Computed values

- VAsI in P-6m2: rev-vdW-DF2 density ρ 5.282 g/cm^3, ⟨d_NN⟩ 2.671 Å, lattice parameter a 3.798 Å, c-axis length 12.72 Å, mean V-site bond distance (CN = 6) 2.682 Å
- TiSi2O6 in C2: HSE06 hybrid DFT theoretical direct gap E_g,dir 6.125 eV
- Co4HfNbSi4 in Cmmm: DFT-LDA average volume per atom 12.5 Å³/atom
- perovskite potassium trifluoromagnesate in Pm-3m: WC compression modulus 71 GPa [measured: bulk modulus = 75 GPa (cubic perovskite, adiabatic)]
- NiAgAl2 in R3m, -1.5% biaxial strain in the (0001) plane: DFT (PBE) lattice parameter a 2.810 Å, c-axis length 25.92 Å, density ρ 6.196 g/cm^3, ⟨d_NN⟩ 2.602 Å, shortest Ni nearest-neighbour distance 2.425 Å, distance from Ni to its farthest first-shell neighbor 2.425 Å
- NiAs-type nickel monoselenide, +1% biaxial strain in the (0001) plane: DFT (PBE) D(E) averaged from about 0.2 eV below to about 0.2 eV above E_F 0.739 states/eV per atom, total energy per atom referenced to zero strain 1.776 meV per atom, average of the two in-plane principal stresses (tension taken as positive) 1.838 GPa
- cubic barium titanium oxide, +3.6% shear strain between [001] and [110]: DFT (PBE) theoretical direct gap E_g,dir 1.749 eV [measured: unstrained BaTiO3 (Pm-3m): band gap = 3.41 eV (thermal gap from high-temperature equilibrium conductivity (above 600 C), conductivity minimum vs PO2)]
- Mg3Cu3S5Se in P3m1: PET-OMat-S (machine-learned potential) (remark: without LO-TO splitting) highest phonon wavenumber at q = 0 (without LO–TO splitting) 376 1/cm
- B2PSb in P3m1: DFT (PBEsol) density ρ 4.944 g/cm^3, ⟨d_NN⟩ 2.035 Å, lattice parameter a 3.437 Å, c-axis length 5.725 Å, mean B-site bond distance (CN = 4) 2.122 Å
- Ca4Mn3O10 in I4/mmm: r2SCAN meta-GGA net magnetic moment μ 0.18 μB/atom
- Y4Sb2Te3 in P-43m: SCAN (remark: doubtful: it includes the strain energy of another functional's geometry) formation enthalpy -0.89 eV/atom
- BiSbSe3 in R3m, at 4 GPa: DFT (PBEsol) average volume per atom 24.2 Å³/atom
- Ni2Ga in P6_3/mmc: DFT (PBE) density ρ 8.684 g/cm^3, ⟨d_NN⟩ 2.398 Å, lattice parameter a 4.051 Å, c-axis length 5.035 Å, Ni-site bond distance averaged over the first neighbor shell 2.596 Å [measured: a = 3.99, c = 4.97 Å (B8)]
- InGaAsSb in Pmm2: RPBE theoretical bandgap 0.00 eV
- GdHgAl in P6_3/mmc: DFT (PBE) formation enthalpy -0.46 eV/atom
- Mg3Al4 in C2/m: DFT-LDA minimum optical phonon frequency ω_min at the Γ point (imaginary modes negative) 105.9 1/cm
- GeBiSbS4, two-dimensional structure: WC (remark: doubtful) EA 5.16 eV
- MoSiC2 in P3m1, +3% biaxial strain in the (10-10) plane: r2SCAN meta-GGA c-axis length 5.709 Å, density ρ 5.082 g/cm^3, ⟨d_NN⟩ 1.950 Å, shortest Si nearest-neighbour distance 1.880 Å, distance from Si to its farthest first-shell neighbor 1.998 Å, ε_zz (z normal to the (10-10) plane) -1.876 %
- SrBrI, two-dimensional structure: DFT (PBEsol) in-plane ⟨Y_2D⟩ 14.90 N/m
- LiPd in P-6m2: revTPSS D(E) averaged from about 0.2 eV below to about 0.2 eV above E_F 0.330 states/eV per atom, average Fermi velocity 7.444 10⁵ m/s
- PbCdGeTe4 in I-4: PBE0@PBE theoretical bandgap 1.31 eV
- HfTi2O6 in C2, +1.5% shear strain between [010] and [100]: PET-OMat-S (machine-learned potential) total energy per atom referenced to zero strain 0.259 meV per atom, shear component of the stress tensor 0.251 GPa
- WMoCuAl5 in P4/mmm: DFT (PBEsol) average volume per atom 14.4 Å³/atom
- HfSiC2 in P3m1, P3m1 order with 12% unlike pairs: optB88-vdW average volume per atom 13.1 Å³/atom